First-principles data

Compound, Space group, Theory, Remark, Formation energy [eV/atom]
Zn8Pd6IrCo, "I4/mmm, no. 139", optB88-vdW, doubtful: it includes the strain energy of another functional's geometry, -0.44
Pt2ZrS2Se4, "Cm, no. 8", PET-MAD-S 1.6+D3(BJ) (machine-learned potential), -, -0.86
AuZr3Hf3Sb2, "P-62m, no. 189", PET-OMat-S (machine-learned potential), -, -0.54
Co4Ir2Fe, "Amm2, no. 38", SevenNet-0 (machine-learned potential), -, 0.02